Calculated properties

| formula | symmetry | theory | result |
|---|---|---|---|
| HfPoSe₄ | P2/m | r2SCAN+rVV10 | average electron effective mass 0.39 mₑ |
| YAu₂Al | R3̄m | r2SCAN | V_zz at the Y nucleus -1.35 ×10²¹ V/m²; Y quadrupolar asymmetry parameter η_Q 0.00; V_zz at the Al nucleus 2.85 ×10²¹ V/m²; Al quadrupolar asymmetry parameter η_Q 0.00; Al quadrupolar coupling magnitude 10.1 MHz; maximum aluminum nuclear quadrupole resonance (NQR) frequency 3.03 MHz |
| LuNiAl₄ | Cmcm | r2SCAN | real part of the dielectric constant at a wavelength of 633 nm 0.98; imaginary part of the dielectric function at 633 nm 27 |
| anti-Th3P4-type Yb₄As₃ | - | r2SCAN | Yb 5d electron count per atom (filled states) 1.7; Yb 4f electron count per atom (filled states) 13.7; Yb 4f-band center vs. E_F (occupied states) -0.48 eV; As 4s electron count per atom (filled states) 1.3; As 4s-band center vs. E_F (occupied states) -10.69 eV; As 4p electron count per atom (filled states) 3.8 |
| Hf₂V₃W | R3̄m | r2SCAN | CIELAB lightness 83; a* value -3; color parameter b* 0.00; C*_ab 3 |
| BaPd₂Al₃ | Cmcm | r2SCAN | N(E_F) 0.40 per eV per atom |
| VAsO₄ | Pnna | r2SCAN | V 3d electron count per atom (filled states) 2.9; centre of gravity of the occupied V 3d states with respect to the top of the valence band -3.98 eV; As 4s electron count per atom (filled states) 1.5; centre of gravity of the occupied As 4s states with respect to the top of the valence band -7.34 eV; As 4p electron count per atom (filled states) 1.6; centre of gravity of the occupied As 4p states with respect to the top of the valence band -4.26 eV |
| Sc2Ag3In3 | Pmmm | r2SCAN | wavelength of the reflectance dip 410 nm; reflectance at the dip 41 % |
| Pd5Pt2Au5 | C2/m | r2SCAN | nearest-neighbour spacing d(Pt–Pt) 2.77 angstrom; Pd–Au nearest-neighbor distance 2.80 angstrom; nearest-neighbour spacing d(Pd–Pd) 2.80 angstrom |
| Bi₃O₄F | P2/c | r2SCAN | V_zz at the F nucleus 1.47 ×10²¹ V/m²; F quadrupolar asymmetry parameter η_Q 0.08 |
| K₆CdBr₈ | Fm3̄m | r2SCAN+rVV10 | average Bader charge of K 0.84 e; average Bader charge of Cd 1.10 e; average Bader charge of Br -0.77 e |
| NaGdFeH₆ | F4̄3m | r2SCAN shifted to the HSE06 gap | refractive index extrapolated to infinite wavelength 2.12; electronic dielectric constant 4.48; n(589 nm) 2.18; constringence 25; photon energy at which the direct absorption coefficient reaches 1 μm⁻¹ 3.89 eV; calculated onset–gap separation (E_onset − E_gap) 0.09 eV |
| Sr2CuAuP2 | P-6m2 | r2SCAN | CIELAB lightness 73; a* value -1; color parameter b* 1; C*_ab 1 |
| CsTlCoCl₄ | P2₁/m | r2SCAN+U+rVV10 | separation of the two highest valence bands in the VBM spin channel 0.11 eV |
| BaSr₁₀Ca₂ | Fmmm | r2SCAN | average Bader charge of Ba 1.02 e; average Bader charge of Sr 0.19 e |
| Ru₄AlGe₃ | P4/mmm | r2SCAN | Ge 4p electron count per atom (filled states) 2.5; Ge 4p-band center vs. E_F (occupied states) -4.75 eV |